Bi5Sb3O16 (space group P-1, no. 2) by HSE06 hybrid DFT => magnetization M 0.00 μB per atom
MgZrTa2O8 (space group C2/c, no. 15) by r2SCAN meta-GGA => magnetization M 0.00 μB per atom
Pd3PtInAl (space group Pmn21, no. 31) by r²SCAN+rVV10 => magnetization M 0.00 μB per atom
Cs2TeSe3 (space group P-3) by r²SCAN+rVV10 => magnetization M 0.00 μB per atom